First-principles data

According to r2SCAN on PBEsol geometries, randomly placed Nb atoms on Al sites in NiAl [Pm-3m] (6.1 per 100 lattice sites, or 12% of the Al sites, begun with parallel moments) (remark: this functional tends to overestimate metals' moments) has a DOS at E_F of 0.45 states/(eV atom). According to PBEsol on rescaled r2SCAN geometries, a free-standing 3.02 nm thick (0001) film of MoP [P-6m2] (19 atomic layers, both faces Mo-terminated, with 5.5 H atoms/nm² adsorbed in an ordered layer on the top face) has a density of states at the Fermi energy per conductor atom of 0.536 states/(eV atom). According to r2SCAN on PBEsol geometries, randomly placed F atoms on Mo sites in Mo3Si [Pm-3n] (6.2 per 100 lattice sites, or 8% of the Mo sites) (remark: many defects may have changed form on relaxing) has a DOS at E_F of 0.48 states/(eV atom). At the LDA on PBEsol geometries level, randomly placed Ru atoms on Ir sites in Ir [Fm-3m] (12.0 per 100 lattice sites) shows a DOS at E_F of 0.88 states/(eV atom). According to RPBE on rescaled r2SCAN geometries, a free-standing 0.46 nm diameter [100] nanowire of W2N [I41/amd] (6 atoms per repeat, as W4N2) (remark: run without spin, though it may be magnetic) has a DOS at E_F of 1.01 states/(eV atom). At the LDA on PBEsol geometries level, Ni36Al54N10 in the amorphous state (melt-quenched) (remark: a learned potential made the glass) shows a DOS at E_F of 0.32 states/(eV atom). According to DFT-r2SCAN, a free-standing 1.78 nm thick (111) film of OsSi [Pm-3m] (21 atomic layers, both faces Si-terminated) has a DOS at E_F of 0.168 states/(eV atom). At the DFT-r2SCAN level, a free-standing 4.1 nm thick (001) film of TaAs [I41md] (28 atomic layers, unlike faces with the top one Ta-terminated) (remark: the relaxation wasn't fully converged; magnetic here, unlike the bulk, perhaps spuriously; its moments are unsure) shows a DOS at E_F of 0.184 states/(eV atom). At the LDA on PBEsol geometries level, randomly placed Mo atoms on Ti sites in TiN [Fm-3m] (12.0 per 100 lattice sites, or 24% of the Ti sites) shows a DOS at E_F of 0.36 states/(eV atom). According to DFT-r2SCAN, a free-standing 1.05 nm diameter [110] nanowire of PtAl2 [Fm-3m] (21 atoms per repeat, as Al14Pt7) (remark: partly reconstructed from the ideal cut) has a DOS at E_F of 0.404 states/(eV atom). At the PBEsol on rescaled r2SCAN geometries level, a free-standing 0.45 nm diameter [100] nanowire of Pt2Si [I4/mmm] (4 atoms per repeat, as Pt2Si2) shows a DOS at E_F of 0.802 states/(eV atom). According to LDA on PBEsol geometries, randomly placed Al vacancies in Ni3Al [Pm-3m] (2.9 per 100 lattice sites, or 12% of the Al sites, begun with parallel moments) (remark: any ferromagnetism of this host is weak, and may not be real) has a DOS at E_F of 1.1 states/(eV atom). According to PBEsol on rescaled r2SCAN geometries, a free-standing 0.39 nm thick (010) film of Cu3Al [Pmmn] (with the a axis shorter than b, 3 atomic layers, both faces Al/Cu-terminated) has a DOS at E_F of 0.395 states/(eV atom). At the PBEsol + non-self-consistent spin-orbit coupling on rescaled r2SCAN geometries level, a free-standing 0.42 nm thick (110) film of OsAl [Pm-3m] (2 atomic layers) shows a DOS at E_F of 1.05 states/(eV atom). According to DFT-PBEsol, a free-standing 0.2 nm thick (111) film of Ni [Fm-3m] (1 atomic layer) has a DOS at E_F of 2.25 states/(eV atom). At the DFT-PBEsol level, Ni45Al30O25 in the amorphous state (melt-quenched, begun with parallel moments) (remark: its elements have begun to separate, so it may depend on the cell's size; a learned potential made the glass) shows a DOS at E_F of 0.60 states/(eV atom).